Calculated properties

sodium tantalum niobium oxide Na₂TaNbO₆ (space group P4/m, tetragonal)
functional: DFT (PBE)
remark: doubtful: it includes the strain energy of another functional's geometry
mixing enthalpy with respect to P4/mbm NaNbO₃ and P4/mbm NaTaO₃: 0.372 meV/atom